DFT results

Within LDA, ZrBr2Cl2 (P-1) (1 + 1 superlattice) is found to have a calculated band gap of 2.80 eV. A sheet of BeSiCS was studied in HSE06@PBE (remark: doubtful), where its electron affinity equals 4.10 eV. Within r2SCAN+D3(BJ), HfZrCl8 (P2) (1 + 1 superlattice) is found to have a mean distance from Zr to its 6 nearest neighbours of 2.498 Å and a mean distance from Hf to its 6 nearest neighbours of 2.468 Å. K2CdPbPSb (Pc) (2 + 2 superlattice) was studied in PBE, where its mean distance from Pb to its 3 nearest neighbours equals 2.922 Å and its mean distance from Cd to its 3 nearest neighbours equals 2.720 Å. Within PET-MAD-S 1.6+D3(BJ) (machine-learned potential), MgCdZn2S3Te (Pmm2) (1 + 1 superlattice) is found to have a bulk modulus of 61 GPa. Within SCAN, PbSiGe2 (P3m1) is found to have a calculated band gap of 0.00 eV. MoWB8 (Pmmm) (1 + 1 superlattice) was studied in PET-MAD-S 1.6 (machine-learned potential), where its volume equals 8.4 Å³/atom. Within PBEsol, CoPtSi2 (P4mm) is found to have a volume of 12.7 Å³/atom. A free-standing 2D crystal of GaS was studied in HSE06@PBE, where its electron affinity equals 3.45 eV. NbW2CrAs2 (P4mm) was studied in PBE, where its density equals 11.49 g/cm³, its mean distance to the nearest neighbour equals 2.614 Å, its lattice constant a equals 3.253 Å, its lattice constant c equals 9.045 Å and its mean distance from As to its 14 nearest neighbours equals 2.981 Å. Within LDA, a free-standing 2D crystal of VS2 (two layers, parallel, S over a hollow) is found to have a net magnetic moment of 0.05 μB/atom. Within r2SCAN+D3(BJ), a sheet of BiSbSe3 (two layers, parallel, Se over Sb) is found to have a calculated smallest direct gap of 0.746 eV. A free-standing 2D crystal of Bi2Te3 (two layers, turned 180°, Te over Te) was studied in HSEsol, where its ionization energy equals 5.51 eV. PdBrCl (Cc) (1 + 1 superlattice) was studied in rev-vdW-DF2, where its volume equals 25.4 Å³/atom. ZrTi2VGe4 (Pmmm) was studied in r2SCAN+rVV10, where its density of states within about 0.4 eV of the Fermi level equals 0.540 states/eV per atom. SnPbSSe (P3m1) (1 + 1 superlattice) was studied in PET-MAD-S 1.6 (machine-learned potential), where its formation energy equals -0.50 eV/atom. Within MACE-MPA-0 (machine-learned potential), AlInGaP3 (Pm) (1 + 1 superlattice) is found to have a shear modulus (Hill average) of 39.96 GPa and a Young's modulus (Hill average) of 103.3 GPa. Li4Cu2GeSb (P-4m2) (1 + 1 superlattice) was studied in r2SCAN, where its density of states within about 0.4 eV of the Fermi level equals 0.196 states/eV per atom. Within LDA, ZrNbCN (P4mm) (4 + 4 superlattice) is found to have a density of states within about 0.4 eV of the Fermi level of 0.354 states/eV per atom. Within PBEsol, KAgTa2O6 (P4/mmm) (1 + 1 superlattice) is found to have a formation energy of -2.39 eV/atom. Within optB88-vdW, a free-standing 2D crystal of InGaO2 (two layers, parallel, O over O) (remark: doubtful: the smearing may have much effect on the result) is found to have an electron affinity of 7.41 eV. Within PBEsol, CdPbHg2Se4 (P3m1) (1 + 1 superlattice) is found to have a formation energy of -0.29 eV/atom. A free-standing 2D crystal of Bi2SeTe2 (two layers, turned 180°, Te over Te) was studied in r2SCAN, where its electron affinity equals 4.40 eV. Within rev-vdW-DF2, a free-standing 2D crystal of ZrTe2 (two layers, parallel, Te over Zr) is found to have a density of states within about 0.2 eV of the Fermi level of 0.316 states/eV per atom. VW (P4/mmm) (3 + 3 superlattice) was studied in LDA, where its calculated band gap equals 0.00 eV. Cu6PdRhN2 (P4/mmm) (1 + 1 superlattice) was studied in BLYP, where its shear modulus (Hill average) equals 56.95 GPa and its Young's modulus (Hill average) equals 151.6 GPa. A free-standing 2D crystal of FeBr2 (two layers, parallel, Br over Br) was studied in PBE, where its work function equals 5.10 eV. In2AlGaSSe3 (P3m1) (2 + 2 superlattice) was studied in PBE+D3(BJ), where its mean electron effective mass equals 0.16 m_e. Within PBE, Ta2MoCo (Fm-3m) is found to have a volume of 15.7 Å³/atom. Sn2Ge2SSe3 (Pm) (4 + 4 superlattice) was studied in rev-vdW-DF2 (remark: doubtful: the k-points may have missed a band edge, or a crossing of bands), where its mean electron effective mass equals 0.23 m_e. Within PBEsol, Ta2PSbS2 (Cm) (remark: doubtful: the average over energy may be far from the value at the Fermi level itself, and can even change the other way) is found to have a density of states within about 0.4 eV of the Fermi level of 0.366 states/eV per atom. YBiO2Cl2 (P21/m) (2 + 2 superlattice) was studied in PBE (remark: doubtful: it includes the strain energy of another functional's geometry), where its formation energy equals -2.14 eV/atom.